First-principles data

Q: What does r2SCAN give for Cu2Pd8Mg (space group C2/m, #12)?
A: The bare plasma frequency ωpl is 3.93 eV, the r.m.s. Fermi speed is 2.83 ×10⁵ m/s, the ρλ is 13.0 ×10⁻¹⁶ Ω m², the lowest plasma frequency ωp is 3.18 eV, the maximum plasma frequency is 4.33 eV and the electrical resistivity times electron mean free path (ρ·λ) for transport along the best axis is 11.1 ×10⁻¹⁶ Ω m².